reaction Ti(NH2)CpCl3* → TiCpCl3* + NH2* on N/Ti-terminated TiN(100) / RPBE//rev-vdW-DF2 (remark: this method puts whole depositions too far uphill) / reaction energy with each species adsorbed separately 0.71 eV
cubic Pd3In [Pm-3m, #221] / HSE06 (remark: not checked against measurements) / Fermi surface area (both spin channels included) 27.1 Å⁻² / ⟨v_F⟩ 7.96 ×10⁵ m/s / N(E_F) 0.530 states/(eV atom)
cubic ZrN [Fm-3m, #225], zinc diffusion by exchange with a vacancy, N-site species + V_N pair, chemical-potential range cut off by elemental precipitation or spontaneous vacancies, stability against other compounds not imposed / PBEsol on r2SCAN geometries (remark: the same calculation in r2SCAN missed its lab check; diffusion in real samples may be far faster) / activation energy of diffusion with equilibrium vacancies, Zr-rich 2.91 eV / activation energy of diffusion with equilibrium vacancies, N-rich 5.88 eV
gas-phase dissociative ionization e⁻ + Hf(MeCp)Me → HfMe + MeCp⁺ + 2 e⁻ / ωB97M-V//ωB97X-D3(BJ) (remark: not checked against measurements; spin-contaminated; a ground state's spin is unsure) / thermochemical threshold at 0 K 12.30 eV
elementary step MoH2* + * → MoH* + H* on Mo(110) / r2SCAN+rVV10//rev-vdW-DF2 (remark: this method puts whole depositions too far uphill) / reaction energy with each species adsorbed separately -0.06 eV
polar orthorhombic (Pca21) HfO2 with Lu on 6.25% of the cation sites and Ta on 6.25% of the cation sites, stress-free, one quasi-random Hf28Lu2Ta2O64 cell, uniform polarization reversal with oxygen crossing the cation planes, through Pbcm / r2SCAN+rVV10 / volume per cation site at the transition state 32.38 Å³ / calculated energy band gap (at the transition state) 4.23 eV
the gas-phase dissociative electron attachment e⁻ + Rh(Me-amd)(CO) → Rh(Me-amd)⁻ + CO, Me-amd: N,N'-dimethylacetamidinato / PBE0-D3(BJ)//ωB97X-D3(BJ) (remark: not checked against measurements; a ground state's spin is unsure) / thermochemical threshold at 0 K 2.12 eV
(011) twin in C54 TiSi2, a < b < c / r2SCAN (remark: not checked against measurements) / work of separation of the interface 3.71 J m-2